Calculated properties

1. Sc3TiNi4 (space group No. 123): r²SCAN worst-axis ρ_0λ 23.4 ×10⁻¹⁶ Ω m²
2. LiFe(AsO4)(OH) (space group No. 2): r2SCAN+U second-order elastic constant C24 -6.1 GPa, second-order elastic constant C25 -3.1 GPa, second-order elastic constant C26 -1.3 GPa, second-order elastic constant C34 4.3 GPa, second-order elastic constant C35 8.8 GPa, second-order elastic constant C36 1.5 GPa
3. CeCm4O10 (space group No. 139): r²SCAN imaginary part of the interband dielectric function at 0.5 eV 19, imaginary part of the interband dielectric function at 0.75 eV 5.7, imaginary part of the interband dielectric function at 1 eV 3.0, imaginary part of the interband dielectric function at 1.25 eV 1.8, imaginary part of the interband dielectric function at 1.5 eV 1.0, imaginary part of the interband dielectric function at 2 eV 2.9
4. Fr2CuCr4O14·2H2O (space group No. 2): r2SCAN+U nearest-neighbour bond length d(O–H) 0.98 Å, nearest-neighbour bond length d(Cr–O) 1.58 Å, nearest-neighbour bond length d(Cu–O) 1.92 Å, nearest-neighbour bond length d(Fr–O) 3.06 Å
5. AgAuZn6 (space group No. 148): r²SCAN mean Bader charge on silver atoms -0.36 e, mean Bader charge on gold atoms -0.84 e, mean Bader charge on zinc atoms 0.20 e
6. BiSc6Se5 (space group No. 12): r²SCAN bismuth 6s occupation number per atom 1.6, centroid of the occupied Bi 6s PDOS (E_F = 0) -11.76 eV, bismuth 6p occupation number per atom 4.0, centroid of the occupied Bi 6p PDOS (E_F = 0) -2.92 eV, scandium 3d occupation number per atom 1.9, centroid of the occupied Sc 3d PDOS (E_F = 0) -3.10 eV
7. ScCdSn (space group No. 65): r²SCAN mean Bader charge on scandium atoms 1.39 e, mean Bader charge on cadmium atoms -0.31 e, mean Bader charge on tin atoms -1.08 e
8. Ba11Bi10 (space group No. 139): r2SCAN+rVV10 avg. Bader vol. (Ba) 31.4 Å³, avg. Bader vol. (Bi) 51.8 Å³
9. In4IBrCl2 (space group No. 10): HSE06 calculated minimum vertical gap between the valence and conduction bands 1.33 eV, calculated band gap including spin-orbit coupling 1.28 eV, calculated direct gap E_g,dir with spin-orbit coupling included 1.28 eV
10. Cs3Sr2PaO6 (space group C2/m): r²SCAN nearest-neighbour bond length d(Pa–O) 2.21 Å, nearest-neighbour bond length d(Sr–O) 2.57 Å, nearest-neighbour bond length d(Cs–O) 3.03 Å
11. Ti4VO8 (space group No. 1): r2SCAN+U avg. Bader vol. (Ti) 7.8 Å³, avg. Bader vol. (V) 8.7 Å³, avg. Bader vol. (O) 13.7 Å³
12. MgIr2Si (space group No. 225): r²SCAN absorption cross section per particle volume (C_abs/V) for a small sphere immersed in water, 400 to 700 nm 14 μm²/μm³, absorption cross section per particle volume (C_abs/V) for a small sphere immersed in water, 700 to 1350 nm 5.7 μm²/μm³
13. Sr3Al2MoO9 (space group P-3m1): r²SCAN electron band mass 1.50 mₑ
14. A-site-ordered spinel CuGaCr4S8: r²SCAN magnetic transition temperature from mean-field theory (MFT) 104 K, paramagnetic Curie–Weiss temperature 72 K, bandwidth of the spin-wave dispersion 28 meV
15. Rb2NaAmF6 (space group I4/m): r²SCAN VB1–VB2 splitting in the spin channel of the VBM 0.26 eV
16. Mg2IrZn (space group No. 63): r²SCAN EFG V_zz (Mg) 2.08 ×10²¹ V/m², Mg-site field-gradient asymmetry parameter 0.70, magnitude of e²qQ/h at the Mg site 9.99 MHz, highest Mg NQR frequency 2.78 MHz, EFG V_zz (Zn) -15.8 ×10²¹ V/m², Zn-site field-gradient asymmetry parameter 0.08